{"compound": "CuCdSr4P2As2", "space_group": "Pm, #6", "method": "hybrid DFT (HSE06)", "remark": "without LO-TO splitting", "top optical phonon [cm-1]": 334}
{"compound": "Cs2PdSe2", "space_group": "Immm", "system": "on the lattice of Cs2PdS2", "method": "r2SCAN+D3(BJ)-ATM", "remark": "without LO-TO splitting", "top optical phonon [cm-1]": 251}
{"compound": "PtSeTe", "space_group": "P-3m1", "system": "-2.25% uniaxial strain along [1-100], other dimensions held", "method": "rVV10", "remark": "without LO-TO splitting", "top optical phonon [cm-1]": 196}
{"compound": "Sn4NiIr", "space_group": "P4/mmm, #123", "method": "DFT-PBEsol", "remark": "without LO-TO splitting", "top optical phonon [cm-1]": 187}
{"compound": "Au2V", "space_group": "Immm, #71", "method": "hybrid DFT (HSE06)", "remark": "not the ground state; doubtful: it relaxed to a cell whose proportions differ from the given one's by over 8%; without LO-TO splitting", "top optical phonon [cm-1]": 206}
{"compound": "Z phase (CrNbN)", "system": "[100]–[001] shear strain: +4.5%", "method": "hybrid DFT (HSE06)", "remark": "without LO-TO splitting", "top optical phonon [cm-1]": 599}
{"compound": "VFeRhPt", "space_group": "Pmmm", "system": "+1% uniaxial strain along [001]", "method": "DFT-PBEsol", "remark": "doubtful; without LO-TO splitting", "top optical phonon [cm-1]": 230}
{"compound": "HgTa5", "space_group": "P4/mmm, #123", "method": "DFT-PBEsol", "remark": "without LO-TO splitting", "top optical phonon [cm-1]": 156}
{"compound": "PbCdAg2S4", "space_group": "I-42m, #121", "method": "DFT (r2SCAN)", "remark": "without LO-TO splitting", "top optical phonon [cm-1]": 288}
{"compound": "SnIrCa", "space_group": "P4/nmm, #129", "system": "+3% (001) biaxial strain, out-of-plane dimension fixed", "method": "PET-OMat-S (machine-learned potential)", "remark": "without LO-TO splitting", "top optical phonon [cm-1]": 185}
{"compound": "ZnRh2Hf", "space_group": "Pmmm, #47", "method": "DFT-PBEsol", "remark": "without LO-TO splitting", "top optical phonon [cm-1]": 209}
{"compound": "W2SiGe", "space_group": "Pmmm, #47", "method": "hybrid DFT (HSE06)", "remark": "without LO-TO splitting", "top optical phonon [cm-1]": 337}
{"compound": "Al6P2AsSb3", "space_group": "P3m1", "system": "-3% biaxial strain in the (11-20) plane", "method": "PET-OMAD-S (machine-learned potential)", "remark": "without LO-TO splitting", "top optical phonon [cm-1]": 437}
{"compound": "InSc2Zn", "space_group": "Pmmm, #47", "method": "hybrid DFT (HSE06)", "remark": "without LO-TO splitting", "top optical phonon [cm-1]": 233}
{"compound": "Hg2CuBS4", "space_group": "I-4, #82", "method": "PET-OMat-S (machine-learned potential)", "remark": "without LO-TO splitting", "top optical phonon [cm-1]": 586}
{"compound": "HgZnSe2", "space_group": "P3m1, #156", "method": "hybrid DFT (HSE06)", "remark": "without LO-TO splitting", "top optical phonon [cm-1]": 221}
{"compound": "Al4P3As", "space_group": "P-4m2, #115", "system": "(001)-plane biaxial strain: -1%", "method": "DFT (r2SCAN)", "remark": "without LO-TO splitting", "top optical phonon [cm-1]": 478}
{"compound": "GaIn4Sb3As2", "space_group": "R3m, #160", "method": "PET-MAD-S 1.6 (machine-learned potential)", "remark": "without LO-TO splitting", "top optical phonon [cm-1]": 244}
{"compound": "RbAgF5", "space_group": "C2/m", "method": "DFT (r2SCAN)", "remark": "without LO-TO splitting", "top optical phonon [cm-1]": 609}
{"compound": "GaZnPdRh", "space_group": "P4mm, #99", "method": "PET-OMat-S (machine-learned potential)", "remark": "without LO-TO splitting", "top optical phonon [cm-1]": 209}
{"compound": "CuYBaS3", "space_group": "Cmcm, #63", "system": "[001]–[010] shear strain: +3.38%", "method": "DFT-PBEsol", "remark": "without LO-TO splitting", "top optical phonon [cm-1]": 318}
{"compound": "AgPtScMg", "space_group": "F-43m, #216", "method": "DFT-PBEsol", "remark": "without LO-TO splitting", "top optical phonon [cm-1]": 270}
{"compound": "Be2Cd3S3Te2", "space_group": "R3m", "method": "PET-OMat-S (machine-learned potential)", "remark": "without LO-TO splitting", "top optical phonon [cm-1]": 568}
{"compound": "K2HfWO6", "space_group": "Fm-3m", "method": "DFT (r2SCAN)", "remark": "without LO-TO splitting", "top optical phonon [cm-1]": 921}